DFT results

[HSE06] Pb₂Ge₃ (lead germanide) (R-3m): density of states within about 0.2 eV of the Fermi energy = 0.249 states/eV per atom